Simulation summary

With r²SCAN+rVV10, we obtain for Y3RuSb4 (R-3m) a volume of 26.7 Å³ per atom.